Calculated properties

## LaHI2, neutral vacancy on the La sublattice (V(La)) in a sheet, 64-atom supercell, referenced to the pure elements
r²SCAN results
formation energy E_f: 10.4 eV

## monoclinic Mg2CdZn3S6 in Cm, neutral vacancy on the Zn sublattice (V(Zn)) (site 1 of 3), 48-atom supercell, referenced to the pure elements
MACE-MPA-0 (machine-learned potential) results
formation energy E_f: 3.1 eV